Calculated properties

compound & symmetry & system & method & remark & result & observed \\
\hline
CdTe & - & uniaxial [110] strain of -1.6% & PBEsol+D3 & - & lowest optical-branch frequency at the BZ center (negative for an imaginary mode) 155.9 cm⁻¹ & - \\
Sr4ZnIn & P4/mmm & -2.4% uniaxial strain along [001] & SevenNet-0 (machine-learned potential) & - & lowest optical-branch frequency at the BZ center (negative for an imaginary mode) 24.60 cm⁻¹ & - \\
PdTa3 & Pm-3n, #223 & - & r2SCAN meta-GGA & - & lowest optical-branch frequency at the BZ center (negative for an imaginary mode) 81.72 cm⁻¹ & - \\
Be4Zn4S5Se3 & P3m1 & - & DFT (PBEsol) & - & lowest optical-branch frequency at the BZ center (negative for an imaginary mode) 34.61 cm⁻¹; one-third of the trace of the high-frequency dielectric tensor 6.082; directionally averaged lattice thermal conductivity κ_L at 300 K 15.95 W/m-K; κ_L (⊥ c, 300 K) 19.07 W/m-K; directionally averaged lattice thermal conductivity at 300 K without isotope scattering 17.44 W/m-K; direction-averaged n(0) 2.466 & - \\
AgAu2Cu2 & C2/c, #15 & - & PET-OMat-S (machine-learned potential) & - & lowest optical-branch frequency at the BZ center (negative for an imaginary mode) 32.68 cm⁻¹ & - \\
wurtzite InN & P63mc & -1.6% uniaxial strain along [11-20] & DFT (PBEsol) & - & lowest optical-branch frequency at the BZ center (negative for an imaginary mode) 81.63 cm⁻¹ & - \\
C6TiV2Zr3 & P3m1, #156 & - & PET-OMAD-S (machine-learned potential) & - & lowest optical-branch frequency at the BZ center (negative for an imaginary mode) 109.4 cm⁻¹ & - \\
InGa4N5 & R3m & - & DFT (PBEsol) & - & lowest optical-branch frequency at the BZ center (negative for an imaginary mode) 66.05 cm⁻¹ & - \\
L21 Fe2MnSi & - & +1.5% strain along [001], no Poisson relaxation & PET-OMat-S (machine-learned potential) & - & lowest optical-branch frequency at the BZ center (negative for an imaginary mode) 252.0 cm⁻¹ & - \\
HfS6Ti2 & R-3, #148 & at the lattice parameters of HfZr2S6 & r²SCAN+D3(BJ) & doubtful: the cells may differ in a second way, such as a distortion that only some of them made, so their differences needn't come from the stated change & lowest optical-branch frequency at the BZ center (negative for an imaginary mode) 68.37 cm⁻¹ & - \\
O5Ta2 & Cmmm, #65 & +2.4% isotropic strain within the (010) plane & DFT (PBEsol) & - & lowest optical-branch frequency at the BZ center (negative for an imaginary mode) -234.3 cm⁻¹; one-third of the trace of the high-frequency dielectric tensor 5.602; direction-averaged n(0) 2.367 & unstrained O5Ta2 (phase not stated): electronic permittivity 4.84 (refractive index squared), refractive index 2.24 (single crystal, at 514.5 nm) \\
Br4RbSTa & C2, #5 & - & HSE06+D3 & doubtful: it relaxed to a cell whose proportions differ from the given one's by over 8% & lowest optical-branch frequency at the BZ center (negative for an imaginary mode) 30.13 cm⁻¹ & - \\
CsGeSb & P3m1 & - & MACE-MPA-0 (machine-learned potential) & - & lowest optical-branch frequency at the BZ center (negative for an imaginary mode) 64.66 cm⁻¹ & - \\
Cl4I2Rb2Te & I4/mmm, #139 & 4.5 GPa & r²SCAN+D3(BJ)-ATM & - & lowest optical-branch frequency at the BZ center (negative for an imaginary mode) -51.29 cm⁻¹; one-third of the trace of the high-frequency dielectric tensor 4.734; direction-averaged n(0) 2.176; extraordinary minus ordinary refractive index 0.372 & - \\
InNaS2 & P-3m1, #164 & - & DFT (PBEsol) & - & lowest optical-branch frequency at the BZ center (negative for an imaginary mode) 104.5 cm⁻¹; one-third of the trace of the high-frequency dielectric tensor 6.068; direction-averaged n(0) 2.463; extraordinary minus ordinary refractive index -0.354 & - \\
BaB2GeO6 & R-3 & +0.75% uniaxial strain along [0001] & r²SCAN+D3(BJ) & - & lowest optical-branch frequency at the BZ center (negative for an imaginary mode) 106.3 cm⁻¹; one-third of the trace of the high-frequency dielectric tensor 3.097; direction-averaged n(0) 1.760; extraordinary minus ordinary refractive index -0.088 & - \\